First-principles data

Crystal & Space group & Functional & Onset of strong absorption (10 per μm) [eV] & Reflectance at 589 nm [%] & Refractive index at 589 nm & Extinction coefficient at 589 nm & Refractive index at 193 nm & Extinction coefficient at 193 nm \\
\hline
CoCl₃ & P3̄1m, trigonal & DD-RSH-CAM & 4.626 & 13.07 & 2.132 & 0.000 & 2.293 & 1.522 \\
InAl₅SbAs₅ & P3m1, trigonal & TASK & 3.511 & 24.13 & 2.931 & 0.012 & 2.013 & 2.688 \\
CuHSe & Ama2, orthorhombic & r2SCAN & 2.018 & 32.35 & 3.497 & 0.674 & 2.351 & 1.196 \\
Sr₂ZrTiO₆ & P4/mmm, tetragonal & GW (G₀W₀@r²SCAN) & 4.856 & 12.55 & 2.097 & 0.000 & 1.944 & 0.816 \\